Computed values

formula	space group	system	functional	remark	energy of defect formation with the Fermi level at the gap centre [eV]	equilibrium charge state for a mid-gap Fermi level [e]
Pb₂ZrTiO₆	R3m	point defect Au_Ti, Δμ_i = 0 for all elements, relative to the elemental phases	r2SCAN with HSE06 band edges	not checked against measurements	10.04	-3
ordered Ga₀.₂₅Al₀.₇₅P	P4̄3m	point defect Ge_Al, ordered structure, atoms exchanged with the bulk elements	rev-vdW-DF2 with HSE06 band edges	not checked against measurements	1.35	1
HfO₂	Pca2₁	point defect Fe_Hf, Δμ_i = 0 for all elements, relative to the elemental phases	r2SCAN with HSE06 band edges	not checked against measurements	6.84	-1
Cu₂O	Pn3̄m	point defect Re_Cu, Δμ_i = 0 for all elements, relative to the elemental phases	rev-vdW-DF2 with HSE06 band edges	not checked against measurements	3.55	1
1T-HfS₂	P3̄m1	point defect Auᵢ, Δμ_i = 0 for all elements, relative to the elemental phases	r2SCAN+rVV10 with HSE06 band edges	a lower state may be missing; not checked against measurements	0.98	1
Al8SbAs7	F-43m	Cd on Al's site, an ordered alloy, on the 16e site with 3 As + 1 Sb neighbours at a mean 2.49 Å, with the pure elements as reservoirs	r2SCAN with HSE06 band edges	not checked against measurements	1.40	-1
monoclinic As₂Se₃	P2₁/c	point defect K_As, 3-fold Se-coordinated 4e site, d_avg = 2.42 Å, each μ fixed at its elemental-phase value	r2SCAN+rVV10 with HSE06 band edges	not checked against measurements	-1.18	0.00
zinc-blende ZnS	-	point defect In_Zn, Δμ_i = 0 for all elements, relative to the elemental phases	r2SCAN with HSE06 band edges	not checked against measurements	0.76	1